Ag1 Al6 Cu3 (P3m1), Zn(Cu) center (site 1 of 3), 1 of 12 replaced; r2SCAN meta-GGA; electronic DOS in a window of about ±0.4 eV centered on the Fermi energy: 0.258 states/eV per atom
FePt2 (I4/mmm), (001) surface, 11.3 Å film; HSE06 hybrid DFT (remark: doubtful: it includes the strain energy of another functional's geometry); surface energy per unit area: 1.4 J/m^2
cubic Laves phase YCo₂ (Fd-3m), Hf(Y) center, 1 of 8 replaced; MS2; electronic DOS in a window of about ±0.4 eV centered on the Fermi energy: 0.744 states/eV per atom; spin polarization near the Fermi level: -3.18 %; net spin magnetisation per cell: 12.52 μ_B; largest local magnetic moment (spin contribution): 1.021 μ_B
Y2RuCo (Fm-3m), (110) surface, 7.1 Å film; r2SCAN meta-GGA (remark: doubtful); E_vac − EF: 3.6 eV
Al1 Fe12 Ir2 Sn1 (P2/m); MACE-MPA-0 (machine-learned potential); E_form: 0.0 eV per atom
Hf2 S5 Se1 Ti1, nanosheet; GGA-PBEsol; IP: 5.9 eV
Ag2 Br4 Hg1 (I-42m), neutral Br(Hg) center, 35-atom supercell; r2SCAN meta-GGA; average nearest-neighbor outward relaxation at the defect site: 0.359 Å; largest displacement magnitude among host-lattice atoms: 0.597 Å
Ba2 In1 Pd3 (R-3m); TM; electronic DOS in a window of about ±0.4 eV centered on the Fermi energy: 0.600 states/eV per atom